| Compound | expt. | Method | Formation energy [eV/atom] |
|---|---|---|---|
| L12 Pd3Sn | - | PET-MAD-S 1.6 (machine-learned potential) | -0.50 |
| B27 titanium monosilicide | formation enthalpy = -39.2 kcal/mol (298 K) | PBEsol | -0.85 |